Computed values

| crystal | symmetry | functional | energy relative to the composition-weighted average of BaInSnH and BaAlSnH in their P3m1 forms [meV/atom] |
|---|---|---|---|
| Ba4Al3InSn4H4 | P3m1 | PBEsol | 1.429 |